| crystal | space group | theory | result | experiment |
|---|---|---|---|---|
| cation-ordered wurtzite Zn3WN4 | - | r²SCAN | calculated direct gap Eg^dir 3.19 eV | - |
| Ga2Si2O7 | C2/c | HSE06 | calculated direct gap Eg^dir 6.06 eV | - |
| ZrTeSe | P3m1 | HSE06 | calculated direct gap Eg^dir 0.95 eV | - |
| Li2CuSb | F-43m | HSE06 | calculated direct gap Eg^dir 1.93 eV; bandgap calculated with spin–orbit coupling (SOC) 0.75 eV | - |
| ZnBeSe2 | I-42d | HSE06 | calculated direct gap Eg^dir 3.58 eV | - |
| Zn3Al2Se6 | C2 | HSE06 | calculated direct gap Eg^dir 2.98 eV; bandgap calculated with spin–orbit coupling (SOC) 2.86 eV | - |
| kochkarite (PbBi4Te7) | - | HSE06+D3 | calculated direct gap Eg^dir 0.68 eV; bandgap calculated with spin–orbit coupling (SOC) 0.20 eV; mass per unit volume 8.27 g cm⁻³; E_compound − E_competing phases 1 meV per atom | band gap 0.2 eV, density 7.91 g/cm³ (trigonal, X-ray density) |
| CuCd2InS4 | I-42m | HSE06 | calculated direct gap Eg^dir 1.51 eV; bandgap calculated with spin–orbit coupling (SOC) 1.50 eV; mass per unit volume 4.70 g cm⁻³; E_compound − E_competing phases 10 meV per atom | - |
| Al10Si2O19 | Cmc2_1 | HSE06 | calculated direct gap Eg^dir 5.39 eV; mass per unit volume 3.13 g cm⁻³; E_compound − E_competing phases 73 meV per atom | Al5SiO9.5 (alloy, mullite, Pbam): density 3.1 g/cm³ (single crystal, 298 K) |
| carbon dioxide | Cmce | HSE06 | calculated direct gap Eg^dir 9.05 eV | - |
| ordered ZnSn0.5Si0.5N2 | Pmn2_1 | HSE06 | calculated direct gap Eg^dir 2.59 eV | - |
| Ga2SiS | I-42d | HSE06 | calculated direct gap Eg^dir 2.30 eV; bandgap calculated with spin–orbit coupling (SOC) 2.09 eV | - |